Simulation summary

compound, symmetry, case, theory, remark, result, lab value
Cu3P2O8, P-1, -, SCAN+rVV10, not the ground state; doubtful: it includes the strain energy of another functional's geometry, ΔE_f -1.79 eV atom⁻¹, formation enthalpy -2231.4 kJ/mol (298 K)
cubic Ga₂RuIr, Fm3̄m, -, r²SCAN, -, D(E) averaged from about 0.2 eV below to about 0.2 eV above E_F 0.272 states/eV per atom; polycrystalline shear modulus in the Voigt-Reuss-Hill approximation 109.6 GPa; modulus of elasticity (Hill average) 285.1 GPa; elastic stiffness coefficient c11 392.5 GPa; elastic stiffness coefficient c12 161.9 GPa; elastic stiffness coefficient c44 105.9 GPa, -
CaAuAs, P-62m, -, PBEsol, -, ΔE_f -0.85 eV atom⁻¹, -
TaN, P-62m, -, PBEsol, -, D(E) averaged from about 0.2 eV below to about 0.2 eV above E_F 0.097 states/eV per atom, -
trigonal NaLiZnS₂, P3m1, -0.75% (0001) biaxial strain, PBEsol, -, conduction-band effective mass 0.21 m0, -
rhombohedral Mg₂RhAl₃, R3̄m, P = 10 GPa, BLYP, -, mean atomic volume 15.8 Å³/atom, -
tetragonal Zr₂RuPt₃Si₄, P4̄m2, P = 15 GPa, M06-SX, -, D(E) averaged from about 0.2 eV below to about 0.2 eV above E_F 0.220 states/eV per atom, -
ZrHfS3Se, Cm, -, r2SCAN+D3(BJ), -, calculated band gap 0.92 eV, -
BaZnBiSb, I4/mmm, -, r2SCAN-L, -, D(E) averaged from about 0.2 eV below to about 0.2 eV above E_F 0.194 states/eV per atom, -
Na2LiCu3C6, R32, -, PBEsol, -, conduction-band effective mass 0.40 m0, -
rhombohedral BaZrN₂, R3̄m, +1.6% (101̄0) biaxial strain, r²SCAN, -, mean atomic volume 16.3 Å³/atom, -
trigonal CaSn₂Se₃, P3̄m1, -, mTASK, -, median of the optical transition energies 4.037 eV, -
Cs2NiRhS4, P2/c, -2% uniaxial strain along [010], PBEsol+DMFT, -, highest long-lived on-site d-electron moment in the paramagnetic (PM) phase 0.660 μB; maximum instantaneous local moment of a d shell 1.216 μB; quasiparticle mass renormalization 1.877, -
rhombohedral Hf₂FeN, R3m, -, HSE06, -, calculated band gap 0.00 eV, -
rhombohedral RbZn₄P₃, R3̄m, at the lattice parameters of KZn₄P₃, HSE12, -, calculated band gap 1.21 eV, -
fcc Ag, -, +1.5% (110) biaxial strain, WC, -, D(E) averaged from about 0.2 eV below to about 0.2 eV above E_F 0.273 states/eV per atom; Fermi-surface average of v_F 13.94 10⁵ m/s, -
monoclinic C₄OS₅, Pc, P = 2 GPa, vdW-DF-cx, -, hole effective mass (harmonic mean over directions) 1.588 m0, -
tetragonal V₂Cu₅Ni, P4̄m2, -, PBEsol, -, ΔE_f 0.10 eV atom⁻¹, -
monoclinic Zn₂HgS₂Te, Cm, -, Stillinger-Weber (force field), without LO-TO splitting, highest optical phonon frequency at Γ 439 cm^-1, -
ZrRhAl5, P4/mmm, -, AM05, -, ΔE_f -0.61 eV atom⁻¹, -
monoclinic TlRbLi₂TeSe, Pm, +1.5% (001) biaxial strain, r²SCAN, -, conduction-band effective mass 0.58 m0, -
tetragonal AuAlTiSe₄, I4̄, -, SevenNet-l3i5+D3(BJ) (machine-learned potential), -, elastic stiffness coefficient c44 16.89 GPa; ν_H 0.356; polycrystalline longitudinal elastic wave velocity v_l 3.195 km s⁻¹; v_t (polycrystal) 1.511 km s⁻¹; Debye temperature from elastic wave velocities 174.9 K, -
Ni2In-type BaF₂, -, P = 8 GPa, PBEsol, -, strong optical absorption onset E_onset at 10 μm⁻¹ 7.222 eV; R(589 nm) 7.610 %; refractive index at a wavelength of 589 nm 1.762; optical extinction coefficient at a wavelength of 589 nm 0.000; refractive index at a wavelength of 193 nm 2.034; optical extinction coefficient at a wavelength of 193 nm 0.000, BaF2 (Fm-3m) at ambient pressure: refractive index 1.5 (rounded value)
Pb2Mg2SeTe3, P-4m2, -, WC, -, calculated band gap 0.56 eV, -